Computed values

Compound  System  Method  Remark  Reacting Zr–O bond distance at the saddle point [Å]  Reacting N-Zr distance at the transition state (shorter of two) [Å]  Longer of the two reacting N-Zr distances at the TS [Å]
m-ZrO2(-111) hydroxylated with 4.5 bridging OH nm⁻²  reaction [C5H7O2]* + Zr(NMe2)4 → NMe2* + [C5H7O2]Zr(NMe2)3* (Zr(NMe2)4 = tetrakis(dimethylamido)zirconium) at a full inhibitor layer of acetylacetone (enol) (bound by Hacac + OH* → C5H7O2* + H2O; 3.0 per nm²), 1.33 nm² cell  r2SCAN+rVV10  an unconfirmed saddle  4.28  2.74  2.83